Calculated properties

AlCl₃ on Al-terminated Al₃Ta(110) with 8.6 F atoms per nm² preadsorbed (1.4 nm² cell) was studied in r²SCAN+rVV10//rev-vdW-DF2 (remark: a rough estimate, and no saddle; the path's top lies elsewhere), where its E_barrier for adlayer penetration, from the gas phase equals -0.18 eV.

Ni2Si (Pnma) (Co2Si-type structure, axes b < a < c, in shear on (010) along [100], other stresses relaxed) was studied in DFT-r2SCAN, where its true shear stress at a shear strain of 13.1% equals 6.95 GPa, its true shear stress at a shear strain of 14% equals 6.79 GPa, its true shear stress at a shear strain of 15.8% equals 6.73 GPa and its true shear stress at a shear strain of 17.5% equals 6.34 GPa.

Within ωB97M-V/SMD//B3LYP-D4, the reaction in water in which the HO₂⁻ anion oxidizes the Ge–H bond of the Ge cluster model Ge(GeH₃)₂(OH)-H (3 further explicit waters, etchant at 1 mol/L, one-step oxidation) (remark: this method missed its lab check; probably too high, as this functional overestimates saddles with a long O-O bond; ωB97M-V's barriers for Ge and SiGe are far above those from measured etch rates) is found to have a gas-phase electronic contribution to the activation free energy at 25 °C of -13.3 kJ/mol, a continuum solvation term of the activation Gibbs energy ΔG‡ at 25 °C of 76.8 kJ/mol, a zero-point component ΔE_ZPE of the Gibbs activation energy at 25 °C of 0.1 kJ/mol and a ΔH‡_thermal (25 °C, excl. ZPE) of 1.2 kJ/mol.

Within ωB97M(2) with measured sublimation enthalpies and rev-vdW-DF2's formation energy of the solid, the reaction Cu(hfac)(cod)(g) + 2 Al(CH3CH(CH2)CH3)3(g) → CuAl2(s) + cod(g) + 3/5 CF2CCHCCF(g) + 11/10 CH3CH(CH3)CH3(g) + 49/10 CH3C(CH2)CH3(g) + 2 CO(g) + 21/5 HF(g) (cod: 1,5-cyclooctadiene, hfac: hexafluoroacetylacetonate) (remark: the same calculation in ωB97M-V missed its lab check) is found to have a reaction enthalpy ΔH at T = 298 K of 4.99 eV.

O on N's site next to O on N's site in wurtzite AlN (P63mc) (charge -1, spin 1/2, about C1 symmetry, nucleus: O with 3 Al at 1.79 to 1.85 Å, part of the defect, 3.8 Å from the atom with the most spin) was studied in r²SCAN on HSE06 geometries (remark: this charge is never the stable one; rough, as it's sensitive to the k-mesh; in a test radical the isotropic part was over 25% off the all-electron value), where its ¹⁷O isotropic hyperfine coupling constant equals -6.13 MHz and its anisotropic ¹⁷O hyperfine coupling constant b (A∥ = a + 2b) equals -0.15 MHz.

the formation of 2 O* from surface-bound O₂ on the (0001) facet of Ru with CO already adsorbed at an areal density of 5.9 nm⁻² (1.02 nm² cell) was studied in optB88-vdW//rev-vdW-DF2 (remark: the same calculation in rev-vdW-DF2 missed its lab check on clean surfaces' barriers; no saddle, as the path falls straight to the products), where its ΔE from the separately adsorbed products to the top of the proposed path equals 3.62 eV.

A Si atom (bonded to N and 3 C; one of 2 alike) of intact adsorbed SiMe3(NHSiMe3) on bare InP(110) surface (coverage 0.68 per nm²) was studied in HSE06 ΔSCF on r²SCAN+rVV10 geometries (remark: not checked against measurements), where its core-level Si 2p3/2 binding-energy shift relative to Si bonded to N and 3 C in gaseous SiMe3(NHSiMe3) equals 0.17 eV.

An N atom (in C11H24N3Zr; bonded to H, 2 C and Zr) of reacted ZrCp(NMe2)3 (turned into C11H24N3Zr (with H from the slab, on O)) on Si₀.₅Ge₀.₅(100) passivated with OH on the Si end and H on the Ge end of every dimer, switching sides from one dimer to the next in the row (coverage 0.82 per nm²) was studied in r²SCAN ΔSCF on r²SCAN+rVV10 geometries (remark: its lab check passed, but had no case like this; one random arrangement of the alloy; other products may be lower), where its N 1s BE (vs. E_vac of the adsorbate-free surface, one-point calibration to experiment) equals 404.45 eV.

Interstitial Ti in diamond-cubic Ge (Fd-3m) (at the measured lattice, charge +1, spin 3/2, about Td symmetry, nucleus: Ge with 4 Ge at 2.44 to 2.45 Å, 4.71 Å from the atom with the most spin, mean of 12 alike) was studied in PBEsol on HSE06 geometries (remark: the isotropic part lacks core polarization), where its isotropic ⁷³Ge hyperfine constant equals -1.26 MHz and its ⁷³Ge axial hyperfine parameter b (defined by A∥ = a + 2b) equals 0.03 MHz.

Within LAK on r²SCAN geometries, an O atom (bonded to 2 In, 1 Ga and 1 Zn; 2.61 Å from the defect) at an O vacancy with one H 3.5 Å away (charge -1; as H on metal; the missing O was bonded to 3 In and 1 Ga; the metals nearest to the vacant site are In at 1.6 Å, In at 1.8 Å, In at 2.2 Å, Zn at 3.5 Å and Ga at 3.6 Å) in amorphous InGaZnO4 (remark: such values missed their lab check; a learned potential made the glass; metals trap two of the electrons, and in HSE06 such forms are almost never as stable as charge +1) is found to have a C_Q (e²qQ/h) of ¹⁷O of -0.90 MHz.

An O atom (bonded to C, and to Al of the surface) of intact adsorbed acetylacetone (enol) on α-Al₂O₃(0001) after hydroxylation, with 5.1 OH/nm² in terminal and 5.1 OH/nm² in bridging positions (coverage 0.73 per nm²) was studied in HSE06 ΔSCF on r²SCAN+rVV10 geometries (remark: not checked against measurements; a bond of the surface opens), where its shift in oxygen 1s binding energy from that of oxygen bonded to carbon in acetylacetone vapor equals 1.29 eV.

the aqueous [Au(C₂H₃O₂)(OH)]⁻ ion (linear, singlet, ligand bound by 1 carboxyl O; ligand, in any protonation state: acetate) was studied in B3LYP-D4/C-PCM with no outer waters, where its length of the O–H bond to the most positive H atom equals 0.969 Å, its ZPVE equals 163.6 kJ/mol and its coordination number of Au equals 2.

Within DFT-r2SCAN, H_i near the SiO₂/Al₀.₂₅Ga₀.₇₅N interfaces (polar faces of Al₀.₂₅Ga₀.₇₅N) (1.0 Å into the amorphous SiO2 from interface 1, the metal face, (0001), of Al0.25Ga0.75N against SiO2, bonded to 1 O at charge +1, bonded to 1 Ga at charge -1) (remark: one site in one model; the same calculation in HSE06 missed its lab check) is found to have a defect transition level (+1/-1) above EV of Al₀.₂₅Ga₀.₇₅N of 2.17 eV.

Within r²SCAN+rVV10, an Cl-substituted O dangling bond (one Hf back bond) near the amorphous HfO₂/monolayer MoS₂ interface (2.0 Å into the amorphous HfO2 from interface 1) (remark: one site in one model; shallow levels aren't counted) is found to have an energetically favored charge state across the whole bandgap of monolayer (ML) MoS₂ of 0.00 e.

One impact of a neutral 25 eV Ne atom on adsorbate-free W(110) (incident along the normal, aimed at a point 0.1 Å from the highest W atom, on a line that passes 0.10 Å from W at the top and 1.48 Å from W 2.1 Å below the top, slab at 0 K, depths below the host's highest atom, negative above it) was studied in r²SCAN molecular dynamics (remark: one trajectory, not a mean), where its total kinetic energy of the slab atoms after 0.8 fs equals 0.00 eV, its total kinetic energy of the slab atoms after 5 fs equals 0.00 eV, its total kinetic energy of the slab atoms after 9.3 fs equals 0.00 eV, its total kinetic energy of the slab atoms after 13.5 fs equals 0.00 eV, its total kinetic energy of the slab atoms after 19.1 fs equals 2.33 eV and its total kinetic energy of the slab atoms after 21.7 fs equals 6.04 eV.

A Si dangling bond (backed by three Si, a centre of the Pb family) with added O near the interface of SiO₂ on Si₀.₇₅Ge₀.₂₅(110) pseudomorphic to Si (0.8 Å into the Si0.75Ge0.25 from interface 2) was studied in HISS (remark: one site in one model; the site was built around H, so may be tight; a lower structure may be missing; the passivant also bonds to other atoms; the defect moves or rebonds away from this site; not checked against measurements), where its energy released on binding a free O atom, with the defect in charge state +1 both before and after equals 6.21 eV, its energy released on binding a free O atom, with the defect in charge state 0 both before and after equals 5.82 eV, its binding energy relative to an isolated O atom (positive if bound) with the Fermi level at the valence band maximum of Si₀.₇₅Ge₀.₂₅ equals 6.21 eV, its oxygen binding energy referenced to the isolated atom (Fermi energy at the center of the Si₀.₇₅Ge₀.₂₅ bandgap, positive if favorable) equals 5.82 eV and its energy gain on capture of a neutral O atom from vacuum (Fermi level at the Si₀.₇₅Ge₀.₂₅ conduction-band minimum, positive if exothermic) equals 5.82 eV.

An O atom (bonded to 3 Ga at 1.88 to 1.99 Å) in amorphous In-Ga mixed oxide with a molar In-to-Ga ratio of 1:2 (defect-free, quenched sample 3) was studied in r²SCAN with semicore states (remark: such values missed their lab check; a learned potential made the glass), where its C_Q (e²qQ/h) of ¹⁷O equals 5.47 MHz.

a 5-layer stack of H-MoTe2 in AbA BcB CaC AbA CaC stacking (sites lettered from the bottom, anions in capitals) was studied in DFT (LDA) (remark: not checked against measurements), where its VBM energy with the top-side vacuum level set to zero equals -4.970 eV and its E_CBM − E_vac (top side) equals -4.254 eV.

Ni on Mg's site in MgO (Fm-3m) (in its lowest form at each charge) was studied in DFT-HSE06 (remark: the supercell may bias an open shell's anisotropy; not checked against measurements), where its ΔEf (q = +1, EF = E_VBM) at a hydrostatic volume change ΔV/V0 = -1.5% equals -31 meV, its ΔEf (q = +1, EF = E_VBM) at a hydrostatic volume change ΔV/V0 = +1.5% equals 29 meV, its change in defect formation energy at -2% biaxial strain in the (001) plane, most favorable orientation, charge state +1, Fermi level at the VBM equals -98 meV, its change in defect formation energy at +2% biaxial strain in the (001) plane, most favorable orientation, charge state +1, Fermi level at the VBM equals 32 meV, its ΔE_form (-1% strain, uniaxial stress ∥ [110], q = +1, EF at VBM, most stable orientation) equals -2 meV and its ΔE_form (+1% strain, uniaxial stress ∥ [110], q = +1, EF at VBM, most stable orientation) equals 47 meV.

MoF₆ + PH₃ → Mo(PH₂)F₅ + HF (gas-phase protonolysis) was studied in ωB97X-D3(BJ), where its newly formed Mo–P bond distance in product 1 equals 2.45 Å, its Mayer bond order between the newly bonded Mo and P atoms in the first product equals 1.11, its q_Hirshfeld(Mo) in product 1 equals 0.99 e, its length of the newly formed H–F bond in the second product equals 0.93 Å and its Mayer bond order of the second product's new hydrogen–fluorine bond equals 0.97.

Within LAK on r²SCAN geometries, a Zn atom (bonded to 4 O and 1 H; to 4 O without the defect; 1.96 Å from the defect) at interstitial H (charge -1; as H on metal; nearest metals Zn at 1.6 Å, Zn at 2.0 Å, Zn at 2.7 Å, Zn at 2.9 Å and Zn at 3.0 Å) in amorphous Ga-Zn mixed oxide with a molar Ga-to-Zn ratio of 1:2 (remark: such values missed their lab check; a learned potential made the glass; usually not the lowest form at this charge; includes a lasting rearrangement of the glass) is found to have an electric quadrupole interaction constant C_Q(⁶⁷Zn) of 20.5 MHz.

A Zn atom (bonded to 4 O; 3.72 Å from the defect) at an O vacancy with two H 4.3 Å away (charge 0; as two H on metals; the missing O was bonded to 4 In; the metals nearest to the vacant site are In at 2.2 Å, In at 2.7 Å, In at 2.7 Å, In at 2.9 Å and Zn at 3.0 Å) in amorphous In-Zn mixed oxide with a molar In-to-Zn ratio of 1:2 was studied in DFT-r2SCAN (remark: such values missed their lab check; a learned potential made the glass; includes a lasting rearrangement of the glass), where its electric quadrupole interaction constant C_Q(⁶⁷Zn) equals 10.9 MHz and its EFG asymmetry parameter η equals 0.40.

One impact of a neutral 15 eV Ar atom on one-layer-thick 2D WSe₂ (incident along the normal, on a line that passes 0.51 Å from Se at the top and 1.48 Å from W 1.7 Å below the top, slab at 0 K) was studied in r²SCAN molecular dynamics (remark: one trajectory, not a mean), where its max. Ar depth relative to the highest host atom (positive below, negative above) equals -1.42 Å, its projectile–Se distance of closest approach equals 1.78 Å, its maximum Se recoil energy in the slab equals 6.15 eV and its maximum W recoil energy in the slab equals 3.14 eV.

Within RPBE, Si diffusion along the Σ11 (113)[11̄0] symmetric tilt grain boundary in fcc Rh (remark: the same calculation in r2SCAN missed its lab check) is found to have a sum of migration energy along [11̄0] and any defect formation energy of 2.40 eV, a sum of migration energy along [332̄] and any defect formation energy of 2.51 eV, a minimum activation energy over directions, referenced to bulk diffusion of -0.21 eV and a segregation-corrected activation energy difference, Qgb + E_seg − Q_bulk (easiest direction) of -0.50 eV.

Within G0W0@ωB97X-D3(BJ)//ωB97X-D3(BJ), gaseous RhCl(CO)3 (name: tricarbonylchlororhodium) (remark: not checked against measurements) is found to have a binding energy of occupied level 7, counted from the highest, with levels of like energy grouped of 11.9 eV, a binding energy of occupied level 8, counted from the highest, with levels of like energy grouped of 15.4 eV, a binding energy of occupied level 9, counted from the highest, with levels of like energy grouped of 16.8 eV, a binding energy of occupied level 10, counted from the highest, with levels of like energy grouped of 17.3 eV, a binding energy of occupied level 11, counted from the highest, with levels of like energy grouped of 17.7 eV and a binding energy of occupied level 12, counted from the highest, with levels of like energy grouped of 19.9 eV.

A surface Si atom (bonded to 3 N, and to Cl of the adsorbate; 0.4 Å below the adsorbate-free surface's top heavy atom) beside intact adsorbed SiHCl3 on pristine β-Si₃N₄(0001) (coverage 0.67 per nm²) was studied in r²SCAN+rVV10 (remark: the surface is metastable, as it has a lower form; at best metastable, as a reacted form is lower), where its shortest Si–N bond length equals 1.68 Å, its length of the longest silicon–nitrogen bond equals 1.73 Å and its Si–Cl(ads) bond length equals 2.21 Å.

Within PBE0-D3(BJ)/SMD//B3LYP-D4, Si–O scission in Si(OH)₃-OH(aq) by H₃PO₄ + H₃O⁺ (3 further explicit waters, etchant at 1 mol/L, its parts already together, associative path) (remark: this method missed its lab check; the change with temperature is unreliable) is found to have a log10 of the Eyring rate constant per bond (s⁻¹) at 80 °C and 1 M preassociated etchant of 2.9 and a log10 of the Eyring rate constant per bond (s⁻¹) at 160 °C and 1 M preassociated etchant of 2.7.

The reaction 1/2 I2(g) → I(surface) on initially bare Si(100), with buckled dimers (p(2×2)), after adsorbing 8.5 I per nm² (1.18 nm² cell) was studied in r²SCAN+rVV10 (remark: this method missed its lab check on metals; a rebuilt layer, which a real surface needn't reach), where its mean energy change of the reaction on going from zero to this coverage equals -1.46 eV and its average reaction energy from 6.8 per nm² to this coverage equals 0.41 eV.

Vacancy-mediated Fe diffusion in TaN (P6̄m2) (on N's site, paired with a vacancy of N) was studied in DFT-r2SCAN (remark: not checked against measurements; a lower path may be missing; activation energies built on it missed their lab check), where its migration barrier within the (001) plane equals 4.37 eV, its upper bound on the migration barrier for three-dimensional diffusion equals 6.29 eV and its energy of the highest solute–vacancy exchange transition state above the lowest-energy solute–vacancy pair equals 2.66 eV.

Vacancy-mediated Cd diffusion in AlTa₂C (P6₃/mmc) (on Al's site, paired with a vacancy of Al) was studied in DFT-r2SCAN (remark: this method missed its lab check), where its diffusion activation energy at constant vacancy concentration equals 0.73 eV.

Within r²SCAN + transition-state theory, V_O containing one H in a-In₂O₃ (mean over sites) (remark: a learned potential made the glass; not checked against measurements; in r2SCAN it would probably ionise first at some sites) is found to have a log₁₀ Γ (Γ in s⁻¹), minimum-barrier H hop between metal sites, charge +1, T = 400 °C of 0.5.

Within r²SCAN+rVV10//rev-vdW-DF2, *AlBr₂ → *AlBr + *Br over Mo(110) (remark: this method puts whole depositions too far uphill) is found to have a reaction energy relative to isolated adsorbed species, without coadsorbate interactions of -0.87 eV.